{"compound": "hydroxylated m-ZrO2(-111) slab carrying 4.5 bridging OH per nm²", "system": "reaction O-H* + HfCp2Me2 → O-Hf(C5H5)2Me* + CH4 (HfCp2Me2 = bis(cyclopentadienyl)dimethylhafnium), lateral cell area: 1.33 nm²", "method": "HSE06-D3(BJ)//r²SCAN+rVV10", "remark": "not checked against measurements", "reaction energy (from the separated reactants to the adsorbed products) [eV]": -2.92, "reaction energy (from the separated reactants to the separated products) [eV]": -2.88, "desorption energy of the gaseous product [eV]": 0.04}
{"compound": "single gas-phase pair of neutral Cl and Tl atoms", "system": "lowest electronic state identified", "method": "scalar-relativistic r²SCAN", "highest occupied orbital energy (0.7 Å apart) [eV]": -3.59, "highest occupied orbital energy (0.8 Å apart) [eV]": -3.50, "highest occupied orbital energy (0.9 Å apart) [eV]": -3.62, "highest occupied orbital energy (1 Å apart) [eV]": -3.79, "highest occupied orbital energy (1.1 Å apart) [eV]": -3.91, "highest occupied orbital energy (1.2 Å apart) [eV]": -4.01}
{"compound": "Si vacancy with added 2 H near the interface of HfO2/SiO2 on Si0.75Ge0.25(001) strained to Si", "system": "3.1 Å into the Si0.75Ge0.25 from interface 1, its upper (001) face against SiO2", "method": "r2SCAN", "remark": "one site in one model; the defect moves or rebonds away from this site; an unsure charge correction; not checked against measurements", "binding energy (positive if bound) relative to 2 free H atoms (Fermi level at the VBM of Si0.75Ge0.25) [eV]": 3.42, "binding energy (positive if bound) relative to 2 free H atoms (Fermi level at mid-gap of Si0.75Ge0.25) [eV]": 2.28, "binding energy (positive if bound) relative to 2 free H atoms (Fermi level at the CBM of Si0.75Ge0.25) [eV]": 1.16}
{"compound": "F/Al(100) with 12.6 F atoms nm⁻² adsorbed on the originally clean surface", "system": "lateral cell area of 1.27 nm²", "method": "r²SCAN+rVV10", "remark": "a rebuilt layer, which a real surface needn't reach", "mean Bader charge (added F bonded to 2 Al) [e]": -0.92, "mean F-Al bond length (added F bonded to 2 Al) [Å]": 1.851}
{"compound": "SiO2 on Si3N4 (model 2)", "system": "Si atom (bonded to 4 O at 1.61 to 1.65 Å; 5.0 Å into the amorphous SiO2 from the interface) in a stack", "method": "r²SCAN ΔSCF on HSE06 geometries", "remark": "atoms' shifts narrowly missed their lab check; one small model of the interface; the frozen core made Si's shifts 12% too large in test molecules; includes this model's interface dipole", "core-level Si 2p binding-energy shift (relative to the mean line inside the amorphous Si3N4) [eV]": 1.90}
{"compound": "gaseous Ti(OEt)2", "system": "name: diethoxotitanium", "method": "ωB97M-V//ωB97X-D3(BJ)", "change in the cation's energy on relaxing from the neutral's geometry [eV]": -0.24, "change in the anion's energy on relaxing from the neutral's geometry [eV]": -0.04}
{"compound": "gas-phase DEA reaction SbF3 + e⁻ → SbF2⁻ + F", "method": "B2GP-PLYP-D3(BJ)//ωB97X-D3(BJ)", "remark": "not checked against measurements", "thermochemical threshold energy at 0 K [eV]": 3.60}
{"compound": "*Al(CH3)3F → *Al(CH3)3 + *F over Mo(111)", "method": "optB88-vdW//rev-vdW-DF2", "remark": "this method puts whole depositions too far uphill", "reaction energy (each species adsorbed separately) [eV]": -0.94}
{"compound": "gaseous AlO(OH)", "system": "name: hydroxooxoaluminium", "method": "ωB97M-V//ωB97X-D3(BJ)", "change in the cation's energy on relaxing from the neutral's geometry [eV]": -0.28, "change in the anion's energy on relaxing from the neutral's geometry [eV]": -0.44}
{"compound": "(10-10) face of AlN whose topmost Al atoms each carry one NH2 and whose topmost N atoms each carry one H", "system": "band of the antisymmetric N-H stretch of hydrogen-bonded NH2 bonded to Al (one mode per cell) at the reacting site after the step N-H* + Hf(NMe2)4 → N-Hf(NMe2)3* + HNMe2, lateral cell size 0.9 nm²", "method": "rev-vdW-DF2", "remark": "the product may have lower forms", "mean length of the stretching bonds [Å]": 1.024}
{"compound": "gas-phase reaction Ga(CF3)Cl2 → Ga(CF3)Cl + Cl", "method": "PBE0-D3(BJ)", "remark": "not checked against measurements", "bond dissociation enthalpy at 298 K [kJ/mol]": 404.0, "reaction entropy at 298 K and 1 bar [J/(mol K)]": 130}
{"compound": "gaseous VO2", "system": "name: vanadium dioxide", "method": "ωB97X-D3(BJ)", "harmonic wavenumber (mode 1 of 3 in ascending order) [cm-1]": 285, "harmonic wavenumber (mode 2 of 3 in ascending order) [cm-1]": 1036, "harmonic wavenumber (mode 3 of 3 in ascending order) [cm-1]": 1075}